DFT results

Ga2(TeO3)3·3H2O (R3c, No. 161) was studied in r2SCAN meta-GGA, where its electron effective mass m* equals 2.10 m₀.
LiBa2CoH6 (P-3m1, No. 164) was studied in r2SCAN meta-GGA, where its distance between the nearest cobalt and hydrogen atoms equals 1.78 Å, its distance between the nearest lithium and hydrogen atoms equals 1.95 Å and its distance between the nearest barium and hydrogen atoms equals 2.79 Å.